Simulation summary

formula	space group	theory	result
orthorhombic ScZn2 intermetallic	Imma, #74	DFT-r2SCAN	elastic stiffness constant C44 55.8 GPa; elastic stiffness constant C55 71.2 GPa; elastic stiffness constant C66 53.1 GPa
monoclinic ordered Sn0.5Ge0.5Te	Pm, #6	r²SCAN+rVV10	elastic stiffness constant C11 56.4 GPa; elastic stiffness constant C12 40.0 GPa; elastic stiffness constant C13 3.4 GPa; elastic stiffness constant C22 84.9 GPa; elastic stiffness constant C23 1.1 GPa; elastic stiffness constant C33 102 GPa
CuNi2(PO4)2	P-1	r²SCAN+U	elastic stiffness constant C24 2.4 GPa; elastic stiffness constant C25 8.0 GPa; elastic stiffness constant C26 -5.3 GPa; elastic stiffness constant C34 29.6 GPa; elastic stiffness constant C35 20.0 GPa; elastic stiffness constant C36 -3.1 GPa
HfAgAu4	C2/m	DFT-r2SCAN	elastic stiffness constant C44 42.7 GPa; elastic stiffness constant C55 4.8 GPa; elastic stiffness constant C66 54.6 GPa; elastic stiffness constant C15 3.7 GPa; elastic stiffness constant C25 -4.7 GPa; elastic stiffness constant C35 -17.3 GPa
orthorhombic Y2NiPtGa4 intermetallic	Amm2, #38	DFT-r2SCAN	elastic stiffness constant C44 48.2 GPa; elastic stiffness constant C55 62.9 GPa; elastic stiffness constant C66 94.8 GPa
orthorhombic SrCa2Ga3 intermetallic	Cmmm, #65	DFT-r2SCAN	elastic stiffness constant C44 39.6 GPa; elastic stiffness constant C55 40.7 GPa; elastic stiffness constant C66 10.5 GPa
C2H9FeNO7P2	P-1	r²SCAN+U+rVV10	elastic stiffness constant C44 12.6 GPa; elastic stiffness constant C55 16.3 GPa; elastic stiffness constant C66 27.0 GPa; elastic stiffness constant C14 -5.0 GPa; elastic stiffness constant C15 -9.0 GPa; elastic stiffness constant C16 -6.6 GPa
monoclinic RbNbO(P2O7)	P21/c, #14	DFT-r2SCAN	elastic stiffness constant C44 10.7 GPa; elastic stiffness constant C55 17.5 GPa; elastic stiffness constant C66 33.0 GPa; elastic stiffness constant C15 2.9 GPa; elastic stiffness constant C25 1.3 GPa; elastic stiffness constant C35 -5.2 GPa
monoclinic titanium niobium sulfide (TiNb2S6)	C2/m, #12	r²SCAN+rVV10	elastic stiffness constant C44 52.3 GPa; elastic stiffness constant C55 34.0 GPa; elastic stiffness constant C66 30.2 GPa; elastic stiffness constant C15 5.7 GPa; elastic stiffness constant C25 13.4 GPa; elastic stiffness constant C35 39.0 GPa
orthorhombic bismuth scandium telluride (BiSc5Te4)	Immm, #71	r²SCAN+rVV10	elastic stiffness constant C11 113 GPa; elastic stiffness constant C12 19.9 GPa; elastic stiffness constant C13 72.6 GPa; elastic stiffness constant C22 170 GPa; elastic stiffness constant C23 19.4 GPa; elastic stiffness constant C33 113 GPa
monoclinic CaLaNiFeO6	Pc, #7	r²SCAN+U	elastic stiffness constant C44 83.4 GPa; elastic stiffness constant C55 86.6 GPa; elastic stiffness constant C66 74.5 GPa; elastic stiffness constant C15 -1.1 GPa; elastic stiffness constant C25 2.3 GPa; elastic stiffness constant C35 -4.2 GPa
YCoS3	Pnma	DFT-r2SCAN	elastic stiffness constant C44 65.1 GPa; elastic stiffness constant C55 56.5 GPa; elastic stiffness constant C66 84.2 GPa
monoclinic FeCo5 intermetallic	C2/m, #12	DFT-r2SCAN	elastic stiffness constant C11 354 GPa; elastic stiffness constant C12 142 GPa; elastic stiffness constant C13 115 GPa; elastic stiffness constant C22 350 GPa; elastic stiffness constant C23 114 GPa; elastic stiffness constant C33 396 GPa
LaAgTeSe	P21/c	r²SCAN+rVV10	elastic stiffness constant C44 35.9 GPa; elastic stiffness constant C55 26.1 GPa; elastic stiffness constant C66 29.0 GPa; elastic stiffness constant C15 1.2 GPa; elastic stiffness constant C25 6.6 GPa; elastic stiffness constant C35 -3.3 GPa
orthorhombic palladium tin sulfide (PdSnS)	Pca21, #29	DFT-r2SCAN	elastic stiffness constant C11 191 GPa; elastic stiffness constant C12 63.3 GPa; elastic stiffness constant C13 59.9 GPa; elastic stiffness constant C22 196 GPa; elastic stiffness constant C23 55.3 GPa; elastic stiffness constant C33 195 GPa
rhombohedral calcium bismuth scandium oxide (CaBi2ScO6)	R3, #146	DFT-r2SCAN	elastic stiffness constant C11 190 GPa; elastic stiffness constant C12 116 GPa; elastic stiffness constant C13 76.7 GPa; elastic stiffness constant C33 132 GPa; elastic stiffness constant C44 47.1 GPa; elastic stiffness constant C14 -2.8 GPa
monoclinic strontium cobalt fluoride (SrCoF5)	C2/c, #15	r²SCAN+U	elastic stiffness constant C44 31.5 GPa; elastic stiffness constant C55 42.2 GPa; elastic stiffness constant C66 13.7 GPa; elastic stiffness constant C15 38.2 GPa; elastic stiffness constant C25 -20.1 GPa; elastic stiffness constant C35 -25.9 GPa
orthorhombic BaIn4Sn2 intermetallic	Cmmm, #65	DFT-r2SCAN	elastic stiffness constant C44 -1.6 GPa; elastic stiffness constant C55 5.0 GPa; elastic stiffness constant C66 5.4 GPa
tetragonal MgZrRh intermetallic	P4/nmm, #129	DFT-r2SCAN	elastic stiffness constant C11 180 GPa; elastic stiffness constant C12 77.8 GPa; elastic stiffness constant C13 59.8 GPa; elastic stiffness constant C33 103 GPa; elastic stiffness constant C44 66.2 GPa; elastic stiffness constant C66 63.1 GPa
monoclinic Mg3Ir4Al7 intermetallic	C2/m, #12	DFT-r2SCAN	elastic stiffness constant C46 -6.4 GPa
monoclinic titanium indium oxide (Ti6In2O)	C2/m, #12	DFT-r2SCAN	elastic stiffness constant C46 -21.7 GPa
orthorhombic yttrium zirconium nitride (YZr3N4)	Cmmm, #65	DFT-r2SCAN	elastic stiffness constant C11 440 GPa; elastic stiffness constant C12 110 GPa; elastic stiffness constant C13 167 GPa; elastic stiffness constant C22 499 GPa; elastic stiffness constant C23 108 GPa; elastic stiffness constant C33 439 GPa
monoclinic VSb(PO4)2	P21/m, #11	r²SCAN+U	elastic stiffness constant C11 77.2 GPa; elastic stiffness constant C12 14.5 GPa; elastic stiffness constant C13 49.3 GPa; elastic stiffness constant C22 106 GPa; elastic stiffness constant C23 32.9 GPa; elastic stiffness constant C33 161 GPa
orthorhombic Ba(OCN)I	Pnma, #62	DFT-r2SCAN	elastic stiffness constant C11 43.4 GPa; elastic stiffness constant C12 19.4 GPa; elastic stiffness constant C13 19.0 GPa; elastic stiffness constant C22 47.2 GPa; elastic stiffness constant C23 23.0 GPa; elastic stiffness constant C33 56.9 GPa
monoclinic silver cobalt fluoride (Ag3CoF6)	P21/c, #14	r²SCAN+U	elastic stiffness constant C44 13.2 GPa; elastic stiffness constant C55 13.5 GPa; elastic stiffness constant C66 10.2 GPa; elastic stiffness constant C15 7.9 GPa; elastic stiffness constant C25 3.9 GPa; elastic stiffness constant C35 16.0 GPa
orthorhombic Sc5MgZn6 intermetallic	Immm, #71	DFT-r2SCAN	elastic stiffness constant C11 153 GPa; elastic stiffness constant C12 63.1 GPa; elastic stiffness constant C13 16.0 GPa; elastic stiffness constant C22 112 GPa; elastic stiffness constant C23 62.1 GPa; elastic stiffness constant C33 154 GPa
triclinic C14H30N8O4Pt	P-1, #2	r²SCAN+rVV10	elastic stiffness constant C11 26.7 GPa; elastic stiffness constant C12 8.6 GPa; elastic stiffness constant C13 15.5 GPa; elastic stiffness constant C22 47.9 GPa; elastic stiffness constant C23 11.5 GPa; elastic stiffness constant C33 26.6 GPa
Dy3GaO6	Cmc21	DFT-r2SCAN	elastic stiffness constant C11 275 GPa; elastic stiffness constant C12 86.4 GPa; elastic stiffness constant C13 98.1 GPa; elastic stiffness constant C22 261 GPa; elastic stiffness constant C23 96.4 GPa; elastic stiffness constant C33 321 GPa
C28H28Br2Cd2N4O10	P-1	r²SCAN+rVV10	elastic stiffness constant C44 5.8 GPa; elastic stiffness constant C55 7.8 GPa; elastic stiffness constant C66 11.5 GPa; elastic stiffness constant C14 -1.6 GPa; elastic stiffness constant C15 -2.1 GPa; elastic stiffness constant C16 3.3 GPa
orthorhombic Mg5AgIn6 intermetallic	Immm, #71	DFT-r2SCAN	elastic stiffness constant C44 10.2 GPa; elastic stiffness constant C55 20.8 GPa; elastic stiffness constant C66 8.5 GPa
triclinic C26H22MnN12	P-1, #2	r²SCAN+rVV10	elastic stiffness constant C24 -1.4 GPa; elastic stiffness constant C25 3.0 GPa; elastic stiffness constant C26 -1.3 GPa; elastic stiffness constant C34 2.9 GPa; elastic stiffness constant C35 -4.4 GPa; elastic stiffness constant C36 1.7 GPa
monoclinic niobium nickel phosphide (Nb2NiP)	P21/m, #11	DFT-r2SCAN	elastic stiffness constant C46 -15.1 GPa